Computed values

the reaction (EtCp)* → cyclo[C(CHCH3)CHCHCHCH]* + H* on Ni(111) by optB88-vdW//rev-vdW-DF2 (remark: the same calculation in rev-vdW-DF2 missed its lab check) => activation barrier from the adsorbed reactant 0.43 eV
Ge-alloyed polar Pca2₁ ZrO2 with Ge on 6.25% of cation sites, (111) film at -2% biaxial strain, one quasi-random Zr30Ge2O64 cell, uniform polarization reversal through the tetragonal structure by PBEsol (remark: not checked against measurements) => switching barrier 4.9 meV per formula unit, energy of the reversed state relative to the start, with the dopants left in place -3.3 meV per formula unit, spontaneous polarization (half the charge switched along c) 47.2 μC/cm²
clean (001) surface of C54-type TiSi2, reaction MoO2Cl2 → MoO2Cl* + Cl* at a full inhibitor layer of 3-hexyne (bound by hexyne → C6H9* + H*; 2.6 per nm²), less one molecule per cell,, 1.57 nm² cell, gas at 10 Pa by transition-state theory on optB88-vdW//r2SCAN+rVV10 (remark: not checked against measurements; its electronic state is in doubt; the slab has a lower form; with estimated vibrations) => Arrhenius activation energy of the reaction from the adsorbed state (400 °C) 1.23 eV, log10 of the rate constant of the reaction from the adsorbed state in s⁻¹ (400 °C) 4.0, log10 of the forward rate per site in s⁻¹, ignoring the reverse reaction (400 °C) 3.8
SiMe3(OMe) adsorbed on amorphous SiO2 with 4.1 F per nm², coverage 0.69 per nm², intact by r2SCAN+rVV10 (remark: not checked against measurements; one small patch, and a learned potential made the glass; the surface is metastable, as it has a lower form) => adsorption energy (negative if bound) -0.68 eV
the reaction CH2CH(CH2)O* → CH2CHCH2* + O* on Mo(111) by optB88-vdW//rev-vdW-DF2 (remark: not checked against measurements) => reaction energy (each species adsorbed separately) -1.23 eV
the gas-phase dissociative electron attachment e⁻ + WClBr2 → WBr2⁻ + Cl by CCSD(T)//ωB97X-D3(BJ) (remark: not checked against measurements; a ground state's spin is unsure) => thermochemical threshold energy at 0 K 2.27 eV
4-layer WSe2 slab in the AbA CaC AcA CaC stacking configuration, sites lettered from the bottom, anions in capitals by rev-vdW-DF2 (remark: not checked against measurements) => valence band maximum relative to the vacuum above -5.101 eV, conduction band minimum relative to the vacuum above -4.029 eV
Co (P63/mmc), cleavage through a sheet of Ru on Co sites in the (0001) plane, 4.78 Ru per nm² or 1 per 4 primitive cells of the plane, neutral cell, cut between atomic planes 1.98 Å apart by r2SCAN+rVV10 on rescaled PBEsol geometries (remark: not checked against measurements) => relaxed work of separation (both faces together) 5.03 J/m²
RuAl (Pm-3m), unsupported (111) film with a thickness of 0.43 nm, made, 5 atomic layers, both faces Al-terminated, 300 K, current along [10-1] by RPBE on rescaled r2SCAN geometries (remark: not checked against measurements; functionals differ widely on its moments) => ballistic conductance per width 3.89 G₀/nm, ballistic conductance per cross-sectional area 0.692 ×10¹⁵ S/m², ratio to the bulk's ballistic conductance per area 0.521, ratio to the bulk's conductivity (at the same constant relaxation time) 0.317
SiClN(C(CH3)(NCH(CH3)2))(CH(CH3)2) adsorbed on Ni-terminated δ-Ni2Si(100) (axes b < a < c) by rev-vdW-DF2 => net Bader charge on the adsorbate 0.28 e, work function change on adsorption (one adsorbate per 1.57 nm²) -0.94 eV, highest harmonic wavenumber of the adsorbate 3094 cm-1
freestanding ZrO2 membrane with (-101) faces and 8 cation layers, derived from the monoclinic P21/c polymorph, with 1 HF taken up on each face per 35 Å² cell by LDA on r2SCAN+rVV10 geometries (remark: not checked against measurements; sensitive to the arrangement of H) => magnitude of the difference between its faces' vacuum levels 0.00 eV
amorphous InGaZnO4 quenched at 3 K/ps, O atom (bonded to 3 In and 1 Zn; 2.52 Å from the defect) at interstitial H (charge -1; as H on metal; nearest metals Zn at 1.8 Å, In at 2.0 Å, Zn at 2.1 Å, Ga at 3.1 Å and Ga at 3.4 Å) by HSE06 on r2SCAN geometries (remark: such values missed their lab check; a learned potential made the glass; usually not the lowest form at this charge; includes a lasting rearrangement of the glass) => quadrupole coupling C_Q of ¹⁷O -1.05 MHz
amorphous TiO2 surface bearing 4.1 OH groups per nm², H2O adsorbed on a full inhibitor layer of aniline (bound by aniline + OH* → C6H6N* + H2O; 2.7 per nm²), 1.46 nm² cell, gas at 10 Pa by transition-state theory on optB88-vdW//r2SCAN+rVV10 (remark: r2SCAN+rVV10 missed its lab check on layers' densities and losses; one patch of a glass that a learned potential made) => log10 of the equilibrium fractional coverage by the intact molecule, ignoring reactions (250 °C) -5.8
a single H adatom on bare GaN(10-10) by HSE06//r2SCAN+rVV10 (remark: the same calculation in r2SCAN+rVV10 missed its lab check on barriers) => hopping diffusion barrier in the easiest direction 2.160 eV, hopping diffusion barrier in the second easiest direction 2.719 eV
Al2Y (Fd-3m), Y self-interstitial, in an open site, not as a dumbbell, lowest such form found by r2SCAN + dilute-defect thermodynamics (remark: not checked against measurements) => effective (Arrhenius) formation energy at 300 °C (stoichiometric crystal) 6.41 eV, effective (Arrhenius) formation energy at 300 °C (0.2 at.% excess Al) 7.59 eV, effective (Arrhenius) formation energy at 300 °C (0.2 at.% excess Y) 5.00 eV
Re(0001) with 3.8 Br/nm² on the terrace, etch step *ReBr + *Br → ReBr2(g) (the Re is an adatom, and takes Br from the terrace), 1.05 nm² cell by transition-state theory on RPBE//r2SCAN+rVV10 (remark: not checked against measurements; a higher saddle may lie on the way; the products lie above the transition state) => log10 of the rate constant of crossing the barrier in s⁻¹ (25 °C) 6.0, log10 of the rate constant of crossing the barrier in s⁻¹ (250 °C) 8.8, log10 of the rate constant of crossing the barrier in s⁻¹ (600 °C) 10.3